First-principles data

Formula, Space group, Theory, Result
orthorhombic BeSiS, #62, r²SCAN, density 2.32 g/cm³; energy above competing phases 325 meV/atom; cohesive energy 4.30 eV/atom
cubic LiAuSb, #216, PBE, density 8.29 g/cm³; energy above competing phases -80 meV/atom; cohesive energy 2.92 eV/atom; states at Fermi level 0.40 per eV per atom
monoclinic Si3P2, #12, r²SCAN, density 2.13 g/cm³; cohesive energy 4.27 eV/atom
tetragonal Ti6OsSb, #123, r²SCAN, density 7.42 g/cm³; cohesive energy 5.21 eV/atom; states at Fermi level 0.595 per eV per atom
trigonal PtTeSe, #156, r2SCAN+D4, density 9.75 g/cm³; energy above competing phases 16 meV/atom; states at Fermi level 0.29 per eV per atom
tetragonal Pt4SiH2, #123, r²SCAN, density 15.63 g/cm³; cohesive energy 4.90 eV/atom; states at Fermi level 0.25 per eV per atom
Na9Ca3O4, R-3m, r²SCAN, density 1.70 g/cm³; cohesive energy 3.10 eV/atom; states at Fermi level 0.26 per eV per atom
orthorhombic KThSe4, #65, r2SCAN+rVV10, density 5.44 g/cm³; energy above competing phases 96 meV/atom; cohesive energy 4.39 eV/atom; states at Fermi level 0.11 per eV per atom
tetragonal Zr3SiO8, #121, r²SCAN, density 5.54 g/cm³; energy above competing phases 47 meV/atom; cohesive energy 7.24 eV/atom
hexagonal LiSrSb, #189, LDA, density 4.55 g/cm³
cubic LiLuTl6, #225, r²SCAN, density 11.22 g/cm³; energy above competing phases 49 meV/atom; cohesive energy 2.42 eV/atom; states at Fermi level 0.37 per eV per atom
NaAuS2, C2/m, r²SCAN, density 5.17 g/cm³; energy above competing phases 24 meV/atom; cohesive energy 3.20 eV/atom